Crystal & Case & Theory & Remark & IAO partial charge on N in the ground state [e] \\
\hline
a-SiO₂/a-InGaZnO₄ stack & added N atom (bonded to 2 O at 1.31 to 1.37 Å and 1 Zn at 2.15 Å; 2.7 Å into the amorphous InGaZnO4 from the interface) at an O vacancy with 2 N in place of 2 O beside it (charge +5; spin moment 1 μB; 1.4 Å into the amorphous InGaZnO4 from the interface) in a stack & HSE06 & one small model of the interface; includes a wider rearrangement of the stack; an unsure alignment; atoms move off their sites; the defect has rebonded away from its first site & 0.05 \\
a-HfO₂/a-InGa₃Zn₂O₈ stack & added N atom (bonded to 2 O at 1.21 to 1.26 Å and 1 Hf at 2.40 Å; 0.3 Å into the amorphous InGa3Zn2O8 from the interface) at an O vacancy with added N (charge +5; 0.3 Å into the amorphous InGa3Zn2O8 from the interface) in a stack & HSE06 & one small model of the interface; includes a wider rearrangement of the stack; atoms move off their sites & 0.34 \\
SiO₂-covered Si₃N₄ & N atom (bonded to 3 Si at 1.67 to 1.75 Å; bonded to the added Si; 6.4 Å into the amorphous Si3N4 from the other interface) at interstitial Si (charge +2; 6.8 Å into the amorphous Si3N4 from the interface) in a stack & HSE06 & one small model of the interface; includes a wider rearrangement of the stack; a bond of the stack has broken & -1.12 \\
Si4O5N2 on Si(001) & N atom (bonded to 3 Si at 1.72 to 1.76 Å; 3.4 Å from the defect's centre; 3.9 Å into the amorphous Si4O5N2 from the interface) at an N dangling bond (backed by two Si) with added F (charge 0; 3.7 Å into the amorphous Si4O5N2 from the interface) in a stack & HSE06 & one small model of the interface & -1.13 \\